Simulation summary

Crystal, Space group, Functional, Result
K4SnSiSe6, P1, HSE, theoretical energy band gap 2.9 eV
HoRuB2, Pnma, r²SCAN, interband contribution to ε2 at 3 eV 14; interband contribution to ε2 at 5 eV 10
Ba2CaPuO6, C2/m, r2SCAN shifted to the HSE06 gap, theoretical blueshift of the absorption onset from the bandgap 0.21 eV; direct absorption edge (α = 10 μm⁻¹) 4.19 eV; absorption coefficient at 589 nm from direct transitions 0.00 per μm; maximum theoretical PV efficiency for a 0.5-micrometer-thick absorber (direct absorption only) 2.7 %
Zr3FeSi3, C2/m, r²SCAN, ⟨V_Bader⟩(Zr) 14.9 Å³; ⟨V_Bader⟩(Fe) 13.8 Å³; ⟨V_Bader⟩(Si) 19.4 Å³
Mo6Mn6P7, P-6, r²SCAN, orbital-resolved DOS at EF for Mo 4d (eV⁻¹ per Mo atom) 0.63; orbital-resolved DOS at EF for Mn 3d (eV⁻¹ per Mn atom) 0.40; orbital-resolved DOS at EF for P 3p (eV⁻¹ per P atom) 0.080
La6SeBr8, R-3, r2SCAN+rVV10, optical reflectivity R at 450 nm 35 %; optical reflectivity R at 550 nm 45 %; optical reflectivity R at 633 nm 39 %; optical reflectivity R at 650 nm 37 %
Ni5ZnGa2, Cmmm, r²SCAN, ⟨V_Bader⟩(Ni) 11.5 Å³; ⟨V_Bader⟩(Zn) 10.9 Å³; ⟨V_Bader⟩(Ga) 11.4 Å³
Y4Ir2Au, R-3m, r²SCAN, avg. Bader charge (Y) 1.62 e; avg. Bader charge (Ir) -2.48 e; avg. Bader charge (Au) -1.52 e
BaPtF6, R-3, HSE, theoretical smallest direct gap 4.95 eV; theoretical Eg^SOC 4.65 eV; theoretical lowest direct bandgap including spin-orbit interaction 4.75 eV
C12H22N4O2, Fdd2, r2SCAN+rVV10, ΔHf -0.2 eV per atom
RbGaAl2Br8, R-3, r2SCAN+rVV10, Ga quadrupolar coupling constant CQ (absolute value) 0.664 MHz; highest Ga NQR frequency 0.332 MHz; electric field gradient Vzz at Al -0.23 ×10²¹ V/m²; EFG asymmetry parameter η at the Al site 0.00; Al quadrupolar coupling constant CQ (absolute value) 0.830 MHz; highest Al NQR frequency 0.249 MHz
Hf6PdSn2, P-62m, r²SCAN, interband contribution to ε2 at 3 eV 12; interband contribution to ε2 at 5 eV 9.5